DFT results

Q: What does rev-vdW-DF2 give for a nanosheet of rhombohedral NiTiCl6 (R3, no. 146) (number of layers: 1)?
A: The cleavage energy E_cl is 0.2 J/m^2.

Task: estimate the rev-vdW-DF2 result for a sheet of SnSb2Se2Te2 (R3m) (2 layers).
Answer: cleavage energy E_cl 0.5 J/m^2

Task: estimate the LDA result for a sheet of graphite (C) (P63/mmc) (3 layers).
Answer: cleavage energy E_cl 0.1 J/m^2

Q: What does MACE-MPA-0+D3(BJ) (machine-learned potential) give for a sheet of Ga2SeS (R3m) (1 layer)?
A: The cleavage energy E_cl is 0.3 J/m^2.

Q: What does rVV10 give for a nanosheet of orthorhombic WMoO6 (Pmn2_1, no. 31) (2L)?
A: The cleavage energy E_cl is 0.5 J/m^2.

Task: estimate the PBE+D3(BJ) result for a nanosheet of hexagonal NbSe2 (P6_3/mmc, no. 194) (number of layers: 1).
Answer: cleavage energy E_cl 0.6 J/m^2

Q: What does PBE+D3 give for a nanosheet of monoclinic BiSbTe3 (C2/m, no. 12) (2L)?
A: The cleavage energy E_cl is 0.4 J/m^2.

Task: estimate the PET-OMat-S+D3(BJ) (machine-learned potential) result for a nanosheet of monoclinic WMoS2Te2 (Cm, no. 8) (2L).
Answer: cleavage energy E_cl 0.5 J/m^2